| crystal | symmetry | case | functional | remark | result |
|---|---|---|---|---|---|
| α-cristobalite SiO2(101) surface with 4.9 single silanol groups per nm² | - | band of the Si-O stretch of O bonded to Hf and Si (mixed with the Hf-O stretch of O bonded to Hf and Si; one mode per cell) at the reacting site after the step O-Hf(C5H5)2Cl* + H2O → O-Hf(C5H5)2(OH)* + HCl (earlier: HfCp2Cl2 binds at O-H and loses Cl as HCl), in-plane cell area of 1.6 nm² | DFT (PBEsol) | such values missed their lab check in r2SCAN+rVV10; another conformer than in r2SCAN+rVV10; the product may have lower forms | harmonic wavenumber 1052 cm-1 |
| (-111) surface of monoclinic ZrO2, originally clean, then Br-substituted (O replaced by 2 Br, 6.8 per nm²) | - | recoil ejection of ZrBr3 from the surface, ZrBr3 launched as a whole along the outward normal, its Zr having 3 bonds to surface Br and lying 2.12 Å below the outermost atom, 1.33 nm² surface cell, T = 0 K | RPBE on r²SCAN geometries | not checked against measurements | frozen-atom removal energy (to take neutral ZrBr3 far away with every atom frozen) 3.27 eV |
| amorphous In-Ga-Zn-O (In:Ga:Zn = 1:4:1) | - | O atom (bonded to 3 Ga; 3.78 Å from the defect) at an O vacancy holding one H (charge -1; as H on metal; the missing O was bonded to 2 Ga; nearest metals Ga at 1.9 Å, Ga at 2.3 Å, Zn at 2.6 Å, Ga at 2.9 Å and Zn at 3.0 Å) | LAK on r²SCAN geometries | such values missed their lab check; a learned potential made the glass; metals trap two of the electrons, and in HSE06 such forms are almost never as stable as charge +1; the sign means little, as η is near 1 | quadrupole coupling C_Q of ¹⁷O 4.90 MHz |
| amorphous In-Ga-Zn-O (In:Ga:Zn = 1:2:1) | - | In atom (with a share of the trapped electrons; neighbours O at 2.16, 2.24, 2.26, 2.48 and 2.49 Å; nearest metal Ga at 2.72 Å; 2.92 Å from the defect) at interstitial H (charge -1; as a hydroxyl; nearest metals Ga at 2.3 Å, Ga at 2.4 Å, In at 2.5 Å, Ga at 2.6 Å and In at 2.9 Å) | DFT (r2SCAN) | such values missed their lab check, which had only other elements; a learned potential made the glass; metals trap two of the electrons, and in HSE06 such forms are almost never as stable as charge +1; includes a lasting rearrangement of the glass | quadrupole coupling C_Q of ¹¹⁵In -262 MHz; field-gradient asymmetry η 0.21 |
| an O vacancy with added NH near the interface of amorphous SiO2 on amorphous InGaZnO4 | - | 1.6 Å into the amorphous SiO2 from interface 1 | DFT (r2SCAN) | one site in one model; not checked against measurements | passivation reaction energy (negative if exothermic) exchanging atoms with N2 molecules and H2 molecules (Fermi level at mid-gap of amorphous InGaZnO4) -0.63 eV; passivation reaction energy (negative if exothermic) from NH3, releasing H2 (Fermi level at mid-gap of amorphous InGaZnO4) 0.36 eV |
| monoclinic hafnium dioxide | P2_1/c, No. 14 | (Zr_{Hf} + Ca_{Hf}) complex, charge -1, spin 1/2, about C1 symmetry, nucleus: O with 1 O at 2.13 Å and 4 Hf at 2.21 to 2.34 Å, 2.13 Å from the atom with the most spin | hybrid DFT (HSE06) | this charge is never the stable one | principal ¹⁷O hyperfine value (smallest in size) -13.3 MHz; principal ¹⁷O hyperfine value (middle in size) -14.0 MHz; principal ¹⁷O hyperfine value (largest in size) -185 MHz; core-polarization part of the isotropic ¹⁷O hyperfine coupling 48.8 MHz |
| a single V adatom on bare InP(110) | - | - | rev-vdW-DF2 | the same calculation in r2SCAN+rVV10 missed its lab check on metal adatoms; the adatom is metastable, as it's lower once it enters or rearranges the surface; it lies within the top layers, so is no ordinary adatom; functionals disagree on its spin | adsorption energy from the free atom (negative if bound) -3.488 eV |
| pristine GaN(10-10) | - | surface N atom (bonded to 3 Ga, and to Ga of the adsorbate; level with the adsorbate-free surface's top heavy atom) beside intact adsorbed GaMe3, adsorbate coverage of 1.01 per nm² | r²SCAN ΔSCF on r²SCAN+rVV10 geometries | its lab check passed, but had no case like this; at best metastable, as a reacted form is lower | core-level N 1s binding energy (from the vacuum level of the adsorbate-free surface, calibrated to one measured line) 401.62 eV; core-level N 1s binding-energy shift (relative to the substrate's own line) -0.17 eV; initial-state part of the N 1s shift (relative to the substrate's own line) -0.25 eV; final-state (screening) part of the N 1s shift (relative to the substrate's own line) 0.08 eV |
| perovskite SrHfO3 with 1 Zn for Sr in 8 formula units | - | stress-free, space group Pm, pseudocubic axes a ≤ b ≤ c, single domain at 0 K and fixed strain | r²SCAN+rVV10 with PBEsol's Born charges and ε∞ | this method missed its lab check | lowest principal static permittivity 22.5; middle principal static permittivity 24.7; highest principal static permittivity 27.8 |
| β-Si3N4(0001) terminated with 6.0 NH2 and 6.0 NH groups per nm² | - | reaction N-H* + As(NMe2)3 → N-As(NMe2)2* + HNMe2 (first ligand exchange), in-plane supercell area of 1.50 nm² | r²SCAN+rVV10 | - | length of the new As-N bond in the product 1.83 Å |
| CHCHCHC* on Al/Ru-terminated RuAl(110) | - | - | rev-vdW-DF2 | - | shortest bond from adsorbate C to surface Ru 1.95 Å; shortest bond from adsorbate C to surface Al 2.17 Å; longest C-C bond length within the adsorbate 1.45 Å; longest C-H bond length within the adsorbate 1.10 Å |
| indium gallium zinc oxide | P2/m, No. 10 | (Vac_{Ga} + Al_{Ga}) complex, ordered cation arrangement, net magnetization 1 μB (q = 0), 0 μB (q = -1) | hybrid DFT (HSE06) | one charge is never the lowest (negative U); such values missed their lab check | relaxation energy (charge 0, from the geometry of charge -1) 1.39 eV; Huang Rhys factor (charge 0, from the geometry of charge -1) 52; effective phonon energy (charge 0, along the 0/-1 configuration coordinate) 24 meV; relaxation energy (charge -1, from the geometry of charge 0) 1.58 eV; Huang Rhys factor (charge -1, from the geometry of charge 0) 59; effective phonon energy (charge -1, along the 0/-1 configuration coordinate) 24 meV |
| CH3CH2OH(ads) → CH3CHOH(ads) + H(ads) on Mo(110) at a (CH3)3CN precoverage of 2.9 nm⁻² | - | in-plane cell area 1.75 nm² | optB88-vdW//rev-vdW-DF2 | the same calculation in rev-vdW-DF2 missed its lab check on clean surfaces' barriers | activation barrier from the adsorbed reactant 0.83 eV; reverse activation barrier from the separately adsorbed products 1.19 eV |
| sulfur at the coincidence-lattice interface of iridium (111) with the nitrogen-terminated (0001) face of WC-type TaN | - | interfacial solute density of one atom per 1.02 nm², 16:13 surface cells in coincidence at 13.9°, TaN side strained by 2.7% and 2.7% | DFT (r2SCAN) | not checked against measurements; an idealized interface, with no sites tried inside the TaN; the fracture surfaces are metastable; the host has moments that may be an artifact | free-surface segregation energy from a substitutional site in bulk Ir (negative if bound) (solute on the TaN fracture surface) -4.04 eV |
| reaction Al(CH3CH(CH2)CH3)(dmap)* → Al(dmap)* + CH3CH(CH2)CH3* on Al/Cu-terminated η2-CuAl(001) (axes b < c < a) | - | dmap: 1-dimethylamino-2-propoxide | r²SCAN+rVV10//rev-vdW-DF2 | the same calculation in rev-vdW-DF2 missed its lab check | activation barrier from the adsorbed reactant 0.87 eV |
| elementary step SiH3Cl* → SiH2Cl* + H* on the Si termination of tetragonal MoSi2(112) at 16.9 nm⁻² F precoverage | - | in-plane cell area 1.24 nm² | RPBE//rev-vdW-DF2 | not checked against measurements; the surface itself rearranges; the layer rearranges into a higher form than its reference, and a lower one may exist; the layer has a lower arrangement that the search missed; may include a further rebuilding of the surface | reaction energy (each species adsorbed separately) 1.31 eV |